r2SCAN+rVV10 gives SbNOF₈ [No. 1] (without spin polarization) a density of 3.39 g/cm³ and a cohesive energy of 3.23 eV/atom.
r2SCAN+rVV10 predicts that Cs₃LiMgSe₂I₂ [No. 119] has a density of 4.37 g/cm³, an energy above competing phases of 5 meV/atom and a cohesive energy of 3.20 eV/atom.
r2SCAN+rVV10 predicts that CsGaCl3 [Fm-3m] has a density of 3.64 g/cm³, an energy above competing phases of 88 meV/atom and a cohesive energy of 3.27 eV/atom.
r2SCAN+U gives iron(II) oxide [No. 131] a density of 4.90 g/cm³ and an energy above competing phases of 65 meV/atom. Experiment gives FeO (cubic, Fm-3m) a density of 5700 kg/m³, or 5.7 g/cm³ (298 K).
r2SCAN+U gives Mn₄Rh₃O₁₄ [No. 136] a density of 6.09 g/cm³ and a states at Fermi level of 0.243 per eV per atom.
r2SCAN+rVV10 gives MgGaSiAs3 [Cc] a density of 4.16 g/cm³, an energy above competing phases of 20 meV/atom and a cohesive energy of 3.54 eV/atom.
HSE predicts that Ba5Nb2O9 [I4/mmm] has a density of 6.35 g/cm³ and an energy above competing phases of 45 meV/atom.
r²SCAN predicts that Ga₂BP₃N₈ [No. 146] has a density of 4.21 g/cm³, an energy above competing phases of -4 meV/atom and a cohesive energy of 4.94 eV/atom.